First-principles data

vdW-DF-cx gives Au3Ag3Sn2 (Amm2, no. 38) (remark: doubtful: it includes the strain energy of another functional's geometry) a ΔE_f of -0.06 eV/atom. DFT (LDA) gives WTaS4 (P2/m) (remark: doubtful: it includes the strain energy of another functional's geometry) a ΔE_f of -0.97 eV/atom. DFT (LDA) gives Mo4Se7Te (Cm, no. 8) (remark: doubtful: it includes the strain energy of another functional's geometry) a ΔE_f of -0.61 eV/atom. PW91 gives Pb2MgBr6 (P-3m1, no. 164) (remark: doubtful: it includes the strain energy of another functional's geometry) a ΔE_f of -1.10 eV/atom. AM05 gives B6N5P (Cm, no. 8) (remark: doubtful: it includes the strain energy of another functional's geometry) a ΔE_f of -1.00 eV/atom. DFT-PBEsol predicts that In3P2Sb (P3m1, no. 156) has a ΔE_f of -0.11 eV/atom. DFT-PBEsol predicts that Ag2MgHgAs2S6 (P1, no. 1) has a ΔE_f of -0.34 eV/atom. MACE-MPA-0 (machine-learned potential) gives Re2FeCu (Pmm2, no. 25) a ΔE_f of 0.23 eV/atom. DFT-PBEsol gives NaAgSe (P4/nmm, no. 129) a ΔE_f of -0.49 eV/atom. DFT-PBE gives Cs2Pb2Br3I3 (Cmmm, no. 65) (remark: doubtful: it includes the strain energy of another functional's geometry) a ΔE_f of -1.26 eV/atom. r²SCAN+rVV10 predicts that Ta2N2PF (Pc, no. 7) (remark: doubtful: it includes the strain energy of another functional's geometry) has a ΔE_f of -1.43 eV/atom. rev-vdW-DF2 gives VTaNb2N4 (P3m1) (remark: doubtful: it includes the strain energy of another functional's geometry) a ΔE_f of -1.31 eV/atom. DFT (r2SCAN) gives TiSi5N8 (R-3m, no. 166) (remark: doubtful: it includes the strain energy of another functional's geometry) a ΔE_f of -1.14 eV/atom. SevenNet-0 (machine-learned potential) gives Pt3NbS4Se4 (P3m1) (remark: doubtful: it includes the strain energy of another functional's geometry) a ΔE_f of -0.42 eV/atom. DFT (LDA) predicts that NbSi2O6 (C222) (remark: doubtful: it includes the strain energy of another functional's geometry) has a ΔE_f of -2.77 eV/atom. PET-OMat-S (machine-learned potential) gives YMgBiSb (P4/nmm, no. 129) a ΔE_f of -0.54 eV/atom. DFT (r2SCAN) predicts that ScGa2AlO6 (Cm) (remark: doubtful: it includes the strain energy of another functional's geometry) has a ΔE_f of -2.80 eV/atom. Experimentally, NbN (phase not stated) has a formation enthalpy of -59 kcal/mol (298 K). MS2 gives delta′-NbN (P63/mmc) (started as NiAs type) (remark: doubtful: it includes the strain energy of another functional's geometry) a ΔE_f of -1.09 eV/atom. SevenNet-l3i5 (machine-learned potential) gives TiGaO3 (R3c, no. 161) a ΔE_f of -2.27 eV/atom. DFT-PBE predicts that Cs2Mn3N2Se (P6/mmm, no. 191) (remark: not the ground state) has a ΔE_f of 0.09 eV/atom. PBE+U gives Gd8CoAl3 (P6_3mc, no. 186) a ΔE_f of -0.21 eV/atom. PET-OMat-S (machine-learned potential) predicts that AlSc4N5 (R-3m, no. 166) has a ΔE_f of -1.79 eV/atom. PET-OMat-S (machine-learned potential) gives K2Ge2Se5 (C2/c, no. 15) (remark: doubtful: it relaxed to a cell whose proportions differ from the given one's by over 8%) a ΔE_f of -0.68 eV/atom. PBE+SOC gives MgCdZn2Se4 (Pm, no. 6) a ΔE_f of -0.79 eV/atom. DFT-PBEsol gives LiCoNbO4 (P4_322, no. 95) a ΔE_f of -1.98 eV/atom. DFT-PBE gives NbWS4 (Cm, no. 8) (remark: doubtful: it includes the strain energy of another functional's geometry) a ΔE_f of -1.00 eV/atom. r²SCAN+rVV10 gives SrSnO3 (P63mc) a ΔE_f of -2.28 eV/atom. MACE-MPA-0 (machine-learned potential) gives Zr3Sc (Pm-3m, no. 221) a ΔE_f of 0.03 eV/atom. DFT-PBE predicts that Ta2N2PCl (Pc) has a ΔE_f of -0.70 eV/atom. r²SCAN+D3(BJ) predicts that cubic perovskite CsGeI3 has a ΔE_f of -1.14 eV/atom. MACE-MPA-0 (machine-learned potential) predicts that a sheet of TaNbS2Te2 has a ΔE_f of -0.73 eV/atom. DFT-PBEsol gives InAl5N6 (R3, no. 146) a ΔE_f of -1.18 eV/atom.